Calculated properties

binary-encounter-Bethe (BEB) theory on G0W0 levels//ωB97X-D3(BJ) gives gaseous Ga(OH)2 (name: dihydroxogallium) (remark: not checked against measurements) a total electron-impact ionization cross section at 10 eV of 0.0929 Å², a total electron-impact ionization cross section at 12 eV of 0.272 Å², a total electron-impact ionization cross section at 15 eV of 1.04 Å², a total electron-impact ionization cross section at 20 eV of 2.47 Å², a total electron-impact ionization cross section at 30 eV of 4.51 Å² and a total electron-impact ionization cross section at 50 eV of 6.53 Å².